r2SCAN+D3(BJ) predicts that KNaLiVSe₄ in I4̄ (remark: doubtful) has a static dielectric constant of 10.3.